r²SCAN+rVV10 run on B2H6 adsorbed on bare AlN(10-10), coverage 1.08 per nm², intact (remark: at best metastable, as a reacted form is lower in r2SCAN+rVV10) finished: surface preparation energy (distortion to the adsorption geometry) = 0.05 eV, distortion energy of the adsorbate, E_dist,ads = 0.10 eV, interaction energy of adsorbate and substrate frozen in their adsorbed geometries = -1.05 eV, change in nonlocal dispersion energy on adsorption = -0.23 eV